Q: What does r²SCAN give for the (11-20) surface of SrFeO6I (space group P312) (5.2 Å film) (remark: not the ground state; doubtful: two programs disagree under PBEsol)?
A: The magnetic moment per atom is 0.33 μ_B/atom.

Task: estimate the HSE06 result for the (010) surface of Nb2TiC3 (space group C2/m) (4.7 Å film) (remark: doubtful).
Answer: E_vac − EF 3.91 eV

Q: What does HSEsol give for MgNi2Al (space group P4/mmm)?
A: The calculated electronic band gap is 0.00 eV.

Q: What does rev-vdW-DF2 give for Ti6Pt7Al16 (space group Fm-3m)?
A: The formation energy is -0.81 eV/atom.